First-principles data

According to PBE, a sheet of TiSn3S8 (on the lattice of ZrSn3S8) has an ionization potential of 6.54 eV.
According to LDA, a sheet of ZrSSe (remark: doubtful) has an ionization potential of 6.47 eV.
According to r²SCAN, a sheet of PbO (lead(II) oxide) (+2% uniaxial strain along a shortest lattice vector, other dimensions held) has an ionization potential of 5.08 eV.
According to PBEsol, a sheet of Al2BN3 (-1% biaxial strain in its plane) has an ionization potential of 5.40 eV.
According to PBEsol, a sheet of HfZr2S6 (+1.5% uniaxial strain in its plane, at right angles to a shortest lattice vector) has an ionization potential of 6.34 eV.
According to optB88-vdW, a sheet of CdAs2SnS6 has an ionization potential of 6.16 eV.
At the PBEsol level, a sheet of MoTe2 (molybdenum ditelluride) (+0.5% biaxial strain in its plane) shows an ionization potential of 4.96 eV.
At the r²SCAN level, a sheet of AgBr shows an ionization potential of 6.71 eV.
According to PBEsol, a sheet of GeSe (germanium selenide) (+1.6% biaxial strain in its plane) has an ionization potential of 4.57 eV.
At the HSEsol level, a sheet of SnGeSe4 (-1.2% biaxial strain in its plane) (remark: doubtful: the step to a band edge, which was taken from another method's bands, may not hold here) shows an ionization potential of 6.16 eV.
According to TPSS, a sheet of ZrPtS2Se2 (remark: doubtful) has an ionization potential of 5.45 eV.
According to r²SCAN, a sheet of GaAsSe2Te (remark: doubtful) has an ionization potential of 5.54 eV.
At the PBE level, a sheet of InGaSe3 (+2% uniaxial strain in its plane, at right angles to a shortest lattice vector, other dimensions held) (remark: doubtful) shows an ionization potential of 6.21 eV.
At the HSE06@PBE level, a sheet of In3AlGa2Se6 (+4.8% biaxial strain in its plane) (remark: doubtful) shows an ionization potential of 6.27 eV.
According to r²SCAN, a sheet of SnSe2 has an ionization potential of 6.37 eV.
At the LDA level, a sheet of InGaSe2 (+0.8% uniaxial strain along a shortest lattice vector) (remark: doubtful) shows an ionization potential of 5.96 eV.